| Formula | Space group | Theory | Result |
|---|---|---|---|
| SrNi12B6 | R-3m | r2SCAN | PDOS(EF) of strontium 4d orbitals per eV per atom of Sr 0.17; PDOS(EF) of nickel 3d orbitals per eV per atom of Ni 0.53; PDOS(EF) of boron 2p orbitals per eV per atom of B 0.27 |
| Rh₂Sb | Pnma | r2SCAN | PDOS(EF) of rhodium 4d orbitals per eV per atom of Rh 0.77; PDOS(EF) of antimony 5s orbitals per eV per atom of Sb 0.030; PDOS(EF) of antimony 5p orbitals per eV per atom of Sb 0.21 |
| Ni₂AuZn₃ | P4/mmm | r2SCAN | PDOS(EF) of nickel 3d orbitals per eV per atom of Ni 0.48; PDOS(EF) of gold 5d orbitals per eV per atom of Au 0.11; PDOS(EF) of zinc 3d orbitals per eV per atom of Zn 0.007 |
| AgNiTe₂ | R3̄m | r2SCAN | PDOS(EF) of silver 4d orbitals per eV per atom of Ag 0.056; PDOS(EF) of nickel 3d orbitals per eV per atom of Ni 0.65; PDOS(EF) of tellurium 5s orbitals per eV per atom of Te 0.025; PDOS(EF) of tellurium 5p orbitals per eV per atom of Te 0.55 |
| Ca₂RuN₂ | C2/m | r2SCAN | PDOS(EF) of calcium 3d orbitals per eV per atom of Ca 0.22; PDOS(EF) of ruthenium 4d orbitals per eV per atom of Ru 0.76; PDOS(EF) of nitrogen 2p orbitals per eV per atom of N 0.28 |
| Zr₂Fe₂Ir₂GaAl | P4̄m2 | r2SCAN | PDOS(EF) of zirconium 4d orbitals per eV per atom of Zr 0.21; PDOS(EF) of iron 3d orbitals per eV per atom of Fe 0.60; PDOS(EF) of iridium 5d orbitals per eV per atom of Ir 0.27; PDOS(EF) of gallium 4s orbitals per eV per atom of Ga 0.023; PDOS(EF) of gallium 4p orbitals per eV per atom of Ga 0.18; PDOS(EF) of aluminum 3p orbitals per eV per atom of Al 0.23 |
| Rh₃In₂Sb | Cmcm | r2SCAN | PDOS(EF) of rhodium 4d orbitals per eV per atom of Rh 0.34; PDOS(EF) of indium 5s orbitals per eV per atom of In 0.059; PDOS(EF) of indium 5p orbitals per eV per atom of In 0.19; PDOS(EF) of antimony 5s orbitals per eV per atom of Sb 0.059; PDOS(EF) of antimony 5p orbitals per eV per atom of Sb 0.23 |
| Ti₃Mn₃Ge₂Si | P6̄2m | r2SCAN | PDOS(EF) of titanium 3d orbitals per eV per atom of Ti 0.64; PDOS(EF) of manganese 3d orbitals per eV per atom of Mn 0.36; PDOS(EF) of germanium 4s orbitals per eV per atom of Ge 0.004; PDOS(EF) of germanium 4p orbitals per eV per atom of Ge 0.12; PDOS(EF) of silicon 3p orbitals per eV per atom of Si 0.33 |
| La₄BiNTe | Cmcm | r²SCAN+rVV10 | PDOS(EF) of tellurium 5p orbitals per eV per atom of Te 0.056 |
| Ca₅PtGe₂ | I4/mcm | r2SCAN | PDOS(EF) of calcium 3d orbitals per eV per atom of Ca 0.24; PDOS(EF) of platinum 5d orbitals per eV per atom of Pt 0.037; PDOS(EF) of germanium 4s orbitals per eV per atom of Ge 0.007; PDOS(EF) of germanium 4p orbitals per eV per atom of Ge 0.18 |
| Ba5AsI5 | C2/m | r²SCAN+rVV10 | PDOS(EF) of barium 5d orbitals per eV per atom of Ba 0.86; PDOS(EF) of arsenic 4s orbitals per eV per atom of As 0.001; PDOS(EF) of arsenic 4p orbitals per eV per atom of As 0.054; PDOS(EF) of iodine 5p orbitals per eV per atom of I 0.033 |
| Ca3La2Ir2 | C2/m | r2SCAN | PDOS(EF) of calcium 3d orbitals per eV per atom of Ca 0.26; PDOS(EF) of lanthanum 5d orbitals per eV per atom of La 0.51; PDOS(EF) of lanthanum 4f orbitals per eV per atom of La 0.033; PDOS(EF) of iridium 5d orbitals per eV per atom of Ir 0.12 |
| CeAl2Ge2 | P-3m1 | r2SCAN | PDOS(EF) of cerium 5d orbitals per eV per atom of Ce 0.68; PDOS(EF) of cerium 4f orbitals per eV per atom of Ce 0.60; PDOS(EF) of aluminum 3p orbitals per eV per atom of Al 0.14; PDOS(EF) of germanium 4s orbitals per eV per atom of Ge 0.044; PDOS(EF) of germanium 4p orbitals per eV per atom of Ge 0.14 |
| NiSnAs | Pmn2₁ | r2SCAN | PDOS(EF) of nickel 3d orbitals per eV per atom of Ni 0.22; PDOS(EF) of tin 5s orbitals per eV per atom of Sn 0.026; PDOS(EF) of tin 5p orbitals per eV per atom of Sn 0.22; PDOS(EF) of arsenic 4s orbitals per eV per atom of As 0.028; PDOS(EF) of arsenic 4p orbitals per eV per atom of As 0.31 |
| LaMg5Pt2 | Immm | r2SCAN | PDOS(EF) of lanthanum 5d orbitals per eV per atom of La 1.02; PDOS(EF) of lanthanum 4f orbitals per eV per atom of La 0.11; PDOS(EF) of platinum 5d orbitals per eV per atom of Pt 0.16 |
| SrNi₃Ir₂ | Cmcm | r2SCAN | PDOS(EF) of strontium 4d orbitals per eV per atom of Sr 0.16; PDOS(EF) of nickel 3d orbitals per eV per atom of Ni 0.88; PDOS(EF) of iridium 5d orbitals per eV per atom of Ir 1.08 |